Calculations on In2TlAl2Sb5 (space group Imm2) with PET-OMat-S (machine-learned potential) yield a formation energy per atom of -0.07 eV/atom.
Calculations on InGaS3 (space group Cmc21) with HSE06+D3(BJ) yield a lowest q = 0 optical phonon frequency ν_opt (minus sign if imaginary) of 44.74 cm^-1.
Calculations on Al2LaCu (space group F-43m) with MACE-MPA-0 (machine-learned potential) (remark: doubtful: the cell is unstable against strain in DFT) yield a C11 of 104.4 GPa, a C12 of 49.74 GPa and a C44 of -34.08 GPa.
Calculations on LaBiAl2O6 (space group R3) (+3% biaxial strain parallel to (0001), zero out-of-plane strain) with r2SCAN meta-GGA yield an energy relative to the unstrained structure of 27.29 meV atom⁻¹ and a mean in-plane stress (negative in compression) of 12.39 GPa.